| Compound | Symmetry | System | Functional | Result |
|---|---|---|---|---|
| YSc2ZrSb2 | I4mm | (100) surface, 6.2 Å film | HSE12s | density of states N(E) averaged over approximately E_F ± 0.2 eV 0.747 states/eV per atom |
| AuAg2In (100) surface | I-4m2, No. 119 | thickness t = 6.3 Å | r²SCAN+rVV10+SOC | density of states N(E) averaged over approximately E_F ± 0.2 eV 0.314 states/eV per atom |
| Ca4LaSe5 | - | (001)-oriented slab, t_film ≈ 15 Å, surface ∥ parent {100}_cubic, outermost Ca → Zn | DFT (PBEsol) | density of states N(E) averaged over approximately E_F ± 0.2 eV 0.136 states/eV per atom |
| MoPtPdNi | P4mm | (110) surface, 7.7 Å film | DFT (r2SCAN) | density of states N(E) averaged over approximately E_F ± 0.2 eV 1.107 states/eV per atom |
| LaZrCu | Cmcm | (001) surface, 7.4 Å film | DFT (PBEsol) | density of states N(E) averaged over approximately E_F ± 0.2 eV 1.382 states/eV per atom |
| MoFePtNi | I-4m2 | (100) surface, 3.6 Å film | BEEF-vdW | density of states N(E) averaged over approximately E_F ± 0.2 eV 1.156 states/eV per atom; near-E_F spin polarization -18.18 %; largest local spin magnetic moment μ_spin 2.862 μB |
| ZrRuFeSn (110) surface | F-43m, No. 216 | thickness t = 11.1 Å | BEEF-vdW | density of states N(E) averaged over approximately E_F ± 0.2 eV 0.667 states/eV per atom; near-E_F spin polarization -48.82 %; largest local spin magnetic moment μ_spin 2.107 μB |
| CoNiGe | - | (10-10)-oriented slab, ca. 11 Å thick, in the ordered crystal's own setting | hybrid DFT (HSE06) | density of states N(E) averaged over approximately E_F ± 0.2 eV 0.223 states/eV per atom; near-E_F spin polarization -7.53 %; largest local spin magnetic moment μ_spin 1.817 μB |